crystal & case & theory & remark & result \\
\hline
hydroxylated β-Ga2O3(010) bearing 5.8 terminal and 5.8 bridging OH groups per nm² & reaction O-H* + SiH2Cl2 → O-SiH2Cl* + HCl (first ligand exchange), 1.37 nm² cell & r2SCAN+rVV10 & - & E_HOMO (slab, vs. vacuum, before reaction) -6.92 eV; E_LUMO of the slab vs. vacuum (before the step) -3.52 eV \\
H-covered AlN(000-1) & reaction GeH4(g) + H* → GeH3* + H2(g) (exchange with a surface group; the molecule's Ge atom gives one of its own H atoms to the leaving group, and takes the surface's) at a surface N atom, H on three top atoms in four, 1.00 nm² cell & r2SCAN+rVV10 & its k-points omit Γ, so the gap may be too wide & E_HOMO (slab, vs. vacuum, before reaction) -4.29 eV; E_LUMO of the slab vs. vacuum (before the step) -0.69 eV; position of the slab's highest filled level on the vacuum scale following the reaction and release of any volatile product -4.45 eV; lowest unoccupied energy level of the product slab with respect to vacuum, without any gaseous by-product -0.80 eV \\
Ge(110), with one H on each top Ge atom & etch step (*Ge)(*GeH)2GeH + CF2(g) → (*Ge)(*GeH)GeH-CF2-*GeH (CF2 inserting into the Ge-Ge chain bond), 1.36 nm² cell & r2SCAN+rVV10 & its k-points omit Γ, so the gap may be too wide & HOMO level of the slab before the etch step (E_vac = 0) -4.97 eV; energy of the lowest unoccupied state of the initial slab, referenced to vacuum -2.84 eV \\
pristine (0001) facet of β-phase Si3N4 & etch step Br2(g) → Br (on 1 N and 1 Si) + Br (on 1 Si) (Br2 breaking its Br-Br bond), 1.50 nm² cell & r2SCAN+rVV10 & the surface is metastable, as it has a lower form & HOMO level of the slab before the etch step (E_vac = 0) -6.21 eV; energy of the lowest unoccupied state of the initial slab, referenced to vacuum -3.33 eV; change in outward dipole moment per cell from the initial surface to the transition state 0.28 e Å \\
OH-terminated α-cristobalite SiO2(101) with 4.9 OH nm⁻² as single silanols & reaction O-SiH3* + OH → O-SiH2(OH)* + H (ligand's substitution by a radical; following O-H* + SiH3(NiPr2) → O-SiH3* + HNiPr2; the grafted Si is bonded to one O of the surface), 1.63 nm² cell & r2SCAN+rVV10 & - & E_HOMO (slab, vs. vacuum, before reaction) -8.12 eV; E_LUMO of the slab vs. vacuum (before the step) -1.52 eV; position of the slab's highest filled level on the vacuum scale following the reaction and release of any volatile product -8.13 eV; lowest unoccupied energy level of the product slab with respect to vacuum, without any gaseous by-product -1.51 eV \\
amorphous Si2N2O with 1.7 NH2, 3.4 OH and 3.4 NH per nm² & reaction NH2* + MeOH → OMe* + NH3 (surface group's replacement), 1.18 nm² cell & r2SCAN+rVV10 & its edge-sharing tetrahedra may be unusually reactive; one patch of a glass that a learned potential made & position of the slab's highest filled level on the vacuum scale following the reaction and release of any volatile product -5.60 eV; lowest unoccupied energy level of the product slab with respect to vacuum, without any gaseous by-product -1.14 eV; change in outward dipole moment per cell from the pre-reaction to the post-reaction surface (any gaseous product removed) -0.01 e Å \\
otherwise H-terminated C(110) diamond surface & reaction SiH3* → SiH2* + H* (decomposition of an adsorbed fragment; the group's H moves to a surface C atom that is bonded to its site) at two bonded surface atoms (C-SiH3 and bare C), 1.07 nm² cell & r2SCAN+rVV10 & its k-points omit Γ, so the gap may be too wide; the reference surface relaxed to a lower form & E_HOMO (slab, vs. vacuum, before reaction) -3.91 eV; E_LUMO of the slab vs. vacuum (before the step) -1.69 eV \\
4H-SiC(000-1) slab whose top-layer C atoms are each capped with a single H & etch step (*Si)CH3 + H(g) → *Si• + CH4(g) (H• breaking the last C-Si back bond, from the C side; once the site has reacted with 2 H2), 0.98 nm² cell & r2SCAN+rVV10 & on the hexagonally stacked one of this polytype's two terraces & HOMO level of the slab before the etch step (E_vac = 0) -4.30 eV; energy of the lowest unoccupied state of the initial slab, referenced to vacuum -1.42 eV; change in outward dipole moment per cell from the initial surface to the transition state -0.31 e Å \\
clean anatase (101) face of TiO2 & reaction SiH(NMe2)3 → SiH(NMe2)2* + NMe2* (dissociative adsorption), 1.16 nm² cell & r2SCAN+rVV10 & - & E_HOMO (slab, vs. vacuum, before reaction) -7.86 eV; E_LUMO of the slab vs. vacuum (before the step) -4.97 eV; change in outward dipole moment per cell from the initial surface to the transition state 0.31 e Å \\
hydrogen-terminated Si(111) surface & reaction GeH3SiH3(g) + H* → SiH3* + GeH4(g) (exchange with a surface group; the molecule's Si atom gives one of its own H atoms to the leaving group, and takes the surface's) at a surface Si atom, 1.15 nm² cell & r2SCAN+rVV10 & its k-points omit Γ, so the gap may be too wide & E_HOMO (slab, vs. vacuum, before reaction) -5.00 eV; E_LUMO of the slab vs. vacuum (before the step) -3.74 eV; position of the slab's highest filled level on the vacuum scale following the reaction and release of any volatile product -5.00 eV \\
bare (-111) surface of monoclinic ZrO2 & etch step F2(g) → F (on 1 O and 1 Zr) + F (on 1 Zr), with the surface's Zr-O parted (F2 breaking its F-F bond), 1.33 nm² cell & r2SCAN+rVV10 & - & HOMO level of the slab before the etch step (E_vac = 0) -6.88 eV; energy of the lowest unoccupied state of the initial slab, referenced to vacuum -2.72 eV; Δμ_z per cell (surface with adsorbed products − initial surface, z pointing out of the surface) -0.34 e Å \\
hydroxylated α-Al2O3(0001), with 15.3 bridging OH per nm² & reaction O-H* + SnMe4 → O-SnMe3* + CH4 (first ligand exchange), 1.37 nm² cell & r2SCAN+rVV10 & - & position of the slab's highest filled level on the vacuum scale following the reaction and release of any volatile product -5.52 eV; lowest unoccupied energy level of the product slab with respect to vacuum, without any gaseous by-product -0.75 eV; change in outward dipole moment per cell from the pre-reaction to the post-reaction surface (any gaseous product removed) 0.03 e Å \\